Calculated properties

When Ti on Hf's site in HfSiO4 [I41/amd] (charge +1, spin 1/2, about C1 symmetry, nucleus: Ti with 7 O at 1.93 to 2.23 Å, part of the defect, 2.82 Å from the atom with the most spin) is calculated with PBEsol on HSE06 geometries, the local spin population from Voronoi analysis is -0.005 electrons.

We ran rev-vdW-DF2//r2SCAN+rVV10 on the etch reaction Co(s) + 2 Hhfac(g) → Co(hfac)2(g) + H2(g) of bulk Co [P63/mmc] (remark: only r2SCAN+rVV10 has a lab check's verdict; another spin state is close in energy) and found that its ΔE_overall per atom removed is 0.89 eV.

When K diffusion by exchange with a vacancy in cubic IrAl [#221] (on the Al sublattice, in a pair with one Al vacancy) is calculated with optB86b-vdW on r2SCAN geometries (remark: not checked against measurements; an upper bound; activation energies built on it missed their lab check), the 3D migration barrier is 2.04 eV and the highest saddle-point energy for solute jumps, relative to the most stable solute–vacancy pair is 1.22 eV.

When a Ga atom (neighbours O at 1.86, 1.89 and 1.92 Å; H at 1.56 Å; nearest metal In at 3.12 Å; 1.56 Å from the defect) at an O vacancy holding one H (charge +1; as H on metal; the missing O was bonded to 1 In and 2 Ga; nearest metals Ga at 1.8 Å, In at 2.3 Å, Ga at 3.0 Å, Ga at 3.6 Å and Ga at 3.7 Å) in In-Ga-O in the amorphous phase (In:Ga at. ratio 1:5) is calculated with r2SCAN ΔSCF (remark: not checked against measurements; a learned potential made the glass; includes a lasting rearrangement of the glass; without the cell's charged background, about 0.2 eV higher per unit of positive charge), the Ga 2p binding energy relative to the average for gallium in the defect-free film is 0.02 eV.

When Ga substituting for Si (GaSi) in beta-Si3N4 (charge 0, 1 unpaired e⁻, defect conc. 1E20/cm³) is calculated with r2SCAN + T-matrix and Boltzmann transport (remark: this method missed its lab check; leaves out scattering by the defect's spin or reorientation; this method makes the pure crystal's conductivity far too high; sensitive to a small gap between the defect's levels), the average phonon-defect relaxation rate 1/τ at 2 THz, force-constant change only is 0.70 ns⁻¹, the average phonon-defect relaxation rate 1/τ at 3 THz, force-constant change only is 8.9 ns⁻¹, the average phonon-defect relaxation rate 1/τ at 4 THz, force-constant change only is 12 ns⁻¹, the average phonon-defect relaxation rate 1/τ at 6 THz, force-constant change only is 85 ns⁻¹, the average phonon-defect relaxation rate 1/τ at 8 THz, force-constant change only is 140 ns⁻¹ and the average phonon-defect relaxation rate 1/τ at 12 THz, force-constant change only is 120 ns⁻¹.

We ran r2SCAN+rVV10 on interstitial W in Ge4Se3S [P-1] (an ordered alloy) and found that its d_min(W–S), q = -4 is 2.37 angstrom.

We ran r2SCAN molecular dynamics on the recoil ejection of Si from the surface of (101) surface of α-cristobalite (SiO2) with 4.9 Cl nm⁻² (kick along the outward normal to the Si atom, which has 4 Si-O bonds to the surface and lies 3.37 Å below the highest atom, 1.63 nm² cell at 0 K, one trajectory after a recoil of 28.59 eV, the departing fragment being the kicked atoms with any ligands that hung on them, less any that have broken away) and found that its M_frag (atomic spheres) at 40.45 fs is 0.03 μ_B, its M_frag (atomic spheres) at 49.3 fs is 0.00 μ_B, its M_frag (atomic spheres) at 61.23 fs is 0.00 μ_B, its M_frag (atomic spheres) at 76.14 fs is 0.00 μ_B, its M_frag (atomic spheres) at 101 fs is 0.00 μ_B and its M_frag (atomic spheres) at 132.15 fs is 0.13 μ_B.

We ran PBEsol on HSE06 geometries on Ga on Si's site next to interstitial Mn in diamond cubic Si [Fd-3m] (charge 0, spin 2, about Cs symmetry, nucleus: Si with 3 Si at 2.35 to 2.39 Å, 1 Ga at 2.47 Å and 1 Mn at 2.70 Å, 2.7 Å from the atom with the most spin, mean of 2 alike) and found that its local spin population from Voronoi analysis is 0.063 electrons.

We ran r2SCAN ΔSCF on r2SCAN+rVV10 geometries on a C atom (bonded to 3 H and N; C-N 1.45 Å; one of 6 alike) of intact adsorbed Hf(NMe2)4 on AlN(0001) with 0.75 F per top-layer Al atom (θ = 1.00 nm⁻²) (remark: not checked against measurements; the slab has an unscreened polarization field; partly dissociated, with a bond stretched by over 18%; a bond of the surface opens) and found that its carbon 1s core-electron binding-energy shift relative to C bonded to 3 H and N in gaseous Hf(NMe2)4, averaged over 8 such atoms is 0.35 eV, its initial-state C 1s chemical shift relative to C bonded to 3 H and N in gaseous Hf(NMe2)4, averaged over 8 such sites is 1.20 eV and its ΔBE_final(C 1s) vs. gas-phase TDMAHf, C with 3 H and N neighbours, mean over 8 such atoms is -0.85 eV.

When Os on Ga's site in wurtzite GaN [P63mc] (charge +1, atom: N with 1 Os at 1.96 Å and 3 Ga at 1.98 to 1.99 Å, 2.0 Å from the defect) is calculated with r2SCAN ΔSCF (remark: such values missed their lab check), the N 1s BE shift vs. pristine crystal is 0.91 eV, the initial-state term of ΔE_B(N 1s) (defective minus perfect crystal) is 1.18 eV and the ΔE_B(N 1s) due to final-state effects (vs. the pristine host) is -0.27 eV.

When polar orthorhombic (Pca21) Hf0.5Zr0.5O2 with Ca on 6.25% of the cation sites and Ta on 12.5% of the cation sites (unstressed, one Hf13Zr13Ta4Ca2O64 special quasi-random structure, single-domain, long axis labelled 1, positive 3 along the polarization relative to the fluorite parent phase) is calculated with HSE06 (remark: not checked against measurements), the piezoelectric tensor element e33 is -1.61 C m⁻², the piezoelectric tensor element e31 is -2.34 C m⁻², the piezoelectric tensor element e32 is -1.67 C m⁻², the piezoelectric tensor element e15 is -0.29 C m⁻² and the piezoelectric tensor element e24 is 0.70 C m⁻².

We ran rev-vdW-DF2 on the transfer of one hydrogen atom from CH3CH2I* to the surface, leaving CH3CHI*, on Ir(111) initially covered with 1.9 Cp rings/nm² (A = 1.61 nm²) (remark: this method missed its lab check on clean surfaces' barriers; the layer has a lower arrangement that the search missed; any barrier to entering the layer is left out; further bonds break past the saddle) and found that its transition-state energy relative to the gas-phase reactant is 0.09 eV.

We ran RPBE on interfacial Nb in the Rh(111)/Al2O3(0001) coincidence interface (alpha polymorph of Al2O3, Al-terminated) (0.75 nm² of interface per solute atom, surface cell ratio 3:1, relative rotation 30°, residual Al2O3 strain -2.2% / -2.2%) (remark: the same calculation in r2SCAN missed its lab check; an idealized interface, with no sites tried inside the Al2O3; the cell's two interfaces act on each other across the thin layer; a lower structure may exist) and found that its change in ideal work of separation per segregant atom, Rice-Wang thermodynamic model, segregant on the Rh fracture surface (negative if embrittling) is -0.08 eV.

We ran r2SCAN+rVV10//rev-vdW-DF2 on the surface reaction SiH3N(CH3)2* → SiH2N(CH3)2* + H* on silicon-terminated NiSi2(111) precovered with 3.5 N(CH3)2/nm² (A = 1.15 nm²) (remark: the same calculation in rev-vdW-DF2 missed its lab check on clean surfaces' barriers; it binds differently on the clean surface) and found that its transition-state destabilization relative to the clean surface, both energies referenced to the gas (positive = less stable) is 1.11 eV.

When gaseous Mo(CO)5(SMe2) (name: pentacarbonyl(dimethyl sulfide)molybdenum) is calculated with ωB97M-V//ωB97X-D3(BJ), the E(cation//cation) − E(cation//neutral) is -0.31 eV and the anion total energy change from the neutral's equilibrium geometry to its own (a weakly bound complex of fragments) is -0.56 eV.

When the vacancy-Sn pair (VO–SnIn) in c-In2O3 (6-fold O-coordinated In site, mean distance 2.19 Å, total magnetic moment 1 μB for q = +2 and 0 μB for q = +1) is calculated with HSE06 (remark: one charge is never the lowest (negative U); the pair isn't bound at some charges; the host also self-traps holes; such energies were too low in their lab check), the vertical emission energy for radiative capture of a hole by the defect in charge state +1 is 1.20 eV.

When the C-Be pair (CO–BeGa) in monoclinic Ga2O3 (charge +3, on the Ga site with 6 O at 1.94 to 2.07 Å and the O site with 4 Ga at 1.87 to 2.07 Å, atom: C with 2 O at 1.30 Å and 1 Ga at 2.07 Å, part of the defect) is calculated with r2SCAN ΔSCF (remark: such values missed their lab check; less sure, as charge may have moved towards the hole), the C 1s core-level binding energy shift relative to interstitial C in charge state +4 is -3.00 eV and the final-state component of the C 1s CLS (vs. C_i with q = +4) is -0.45 eV.

When an ordered monolayer of the thiol C12H26S (R-SH → RS* + H*, R = dodecyl, H* on a surface anion) on bare tetragonal SrTiO3(001), SrO-ended (4.95 molecules per nm², 3 per cell) is calculated with optB88-vdW on rev-vdW-DF2 geometries (remark: this kind of calculation missed its lab check; such changes were mostly too negative; protons moved, so the layer isn't quite the equation's product), the coating-induced vacuum level shift without band bending is 1.96 eV.

When an O atom (bonded to 1 In, 1 Ga and 2 Zn at 1.89 to 2.46 Å) in non-crystalline In–Ga–Zn oxide with [In]:[Ga]:[Zn] = 2:1:2 (sample 6, generated by quenching, no defect introduced) is calculated with r2SCAN with semicore states (remark: such values missed their lab check; a learned potential made the glass), the electric quadrupole coupling constant C_Q of the O-17 nucleus is -2.20 MHz.

We ran ωB97M-V/SMD//B3LYP-D4 on the intermediate in the aqueous cleavage of the Al-O bond of Al(OH)2(H2O)-OAl(OH)2(H2O) (a cluster model of Al2O3) by acetic acid (3 further explicit waters, etchant at 1 mol/L, a path on which the metal first binds the new group; at this point: with the bond whole and a new group other than water on the metal) and found that its Al–O(leaving group) Wiberg bond index is 0.39.

We ran HISS on a substitutional nitrogen impurity (N_O) in an amorphous oxide of Ga and Zn in the atomic ratio 2:1 (remark: a learned potential made the glass; not checked against measurements, and a related check on crystals missed) and found that its site-to-site variation (standard deviation) of the +1/-1 defect level is 0.22 eV and its standard deviation of ε(+1/-1) − E_VBM across sites is 0.29 eV.

We ran HSE06 on r2SCAN geometries on an O atom (bonded to 3 Ga and 1 Zn; to 3 Ga without the defect; 3.94 Å from the defect) at an O vacancy (charge +2; the missing O was bonded to 2 Ga and 1 Zn; nearest metals Ga at 2.1 Å, Ga at 2.5 Å, Zn at 2.6 Å, Ga at 2.9 Å and Ga at 3.3 Å) in Ga-Zn-O in the amorphous phase (Ga:Zn at. ratio 5:1) (remark: such values missed their lab check; a learned potential made the glass; includes a lasting rearrangement of the glass) and found that its electric quadrupole coupling constant C_Q of the O-17 nucleus is 4.41 MHz.

When gaseous MoCp2H2 (name: bis(cyclopentadienyl)dihydridomolybdenum) is calculated with G0W0@ωB97X-D3(BJ)//ωB97X-D3(BJ) (remark: not checked against measurements), the ionization energy of occupied level 1, counted from the highest, degenerate levels grouped is 6.2 eV, the ionization energy of occupied level 2, counted from the highest, degenerate levels grouped is 8.8 eV, the ionization energy of occupied level 3, counted from the highest, degenerate levels grouped is 9.3 eV, the ionization energy of occupied level 4, counted from the highest, degenerate levels grouped is 9.4 eV, the ionization energy of occupied level 5, counted from the highest, degenerate levels grouped is 9.7 eV and the ionization energy of occupied level 6, counted from the highest, degenerate levels grouped is 9.8 eV.

We ran r2SCAN molecular dynamics on one impact of a neutral 25 eV Ar atom on hydroxylated α-Al2O3(0001), with 15.3 bridging OH per nm² (incident along the normal, aimed at a point 0.1 Å from the highest Al atom, on a line that passes 1.63 Å from H 0.8 Å above the top and 1.67 Å from H 0.8 Å above the top, slab at 0 K, depths below the host's highest atom, negative above it) (remark: the total energy wasn't well conserved; one trajectory, not a mean) and found that its E_kin,proj(t = 67.5 fs) is 0.87 eV, its E_kin,proj(t = 88.5 fs) is 3.16 eV, its E_kin,proj(t = 103.5 fs) is 4.78 eV, its E_kin,proj(t = 117 fs) is 5.25 eV, its E_kin,proj(t = 129 fs) is 5.30 eV and its E_kin,proj(t = 141 fs) is 5.30 eV.